DFT results

[rVV10] Ca3Fe2O5 (Immm) (remark: doubtful: it includes the strain energy of another functional's geometry): heat of formation = -2.42 eV/atom
[r2SCAN meta-GGA] CdP2 (Pna21): heat of formation = -0.20 eV/atom
[HSE06 hybrid DFT] La2OSeF2 (R-3m): lowest ω_opt(Γ) (< 0 if imaginary) = 54.75 cm-1
[r2SCAN meta-GGA] Cu2CdSnSSe3 (Cm) (remark: doubtful: the gap is so narrow that the bands may be crossed or inverted): calculated band-gap energy = 0.07 eV
[r2SCAN meta-GGA] HfTi2CN (Imm2): mean density of states in a window of roughly ±0.4 eV centred on EF = 0.394 states/eV per atom, highest Γ-point phonon frequency of the simulation cell = 659.3 cm-1, mixing energy relative to HfTi2N2 and HfTi2C2 in the Immm structure = -27.32 meV atom⁻¹
[r2SCAN meta-GGA] La2Zn2PSbO2 (P4mm), +1.5% uniaxial strain along [100] (remark: without LO-TO splitting): maximum zone-center phonon frequency (no LO-TO splitting) = 419 cm-1
[PET-OMAD-S (machine-learned potential)] ScSbSe3 (P21/m): mean atomic volume = 26.7 A^3/atom
[DFT (PBEsol)] Ca4NPTe (Cmcm): polycrystalline transverse sound velocity = 3.278 km s⁻¹, Debye characteristic temperature from elastic data = 377.8 K